First-principles data

Q: What does MS2 give for substitutional boron on the silicon site in sinoite (Si2N2O) (site fraction 1/12) (remark: doubtful: it includes the strain energy of another functional's geometry)?
A: The energy of substitution is 3.09 eV.

Task: estimate the DFT (LDA) result for a two-dimensional (2D) nanosheet of ZnPS3 (C2/m, #12) (thickness of 3 layers).
Answer: electron affinity (EA) 4.28 eV